Simulation summary

Calculations on the gas-phase protolysis Sn(CH3)3F + HF → Sn(CH3)2F2 + CH4 with ωB97X-D3(BJ) yield a length of the first reactant's tin–carbon bond undergoing reaction of 2.12 Å, a MBO(Sn–C) for the reacting bond in the first reactant of 1.04, a Hirshfeld stockholder charge of the first reactant's tin atom of 0.61 e, a bond distance d(H–F) (reactant 2, reacting bond) of 0.93 Å and a H-F Mayer BO (reacting bond, reactant 2) of 0.97.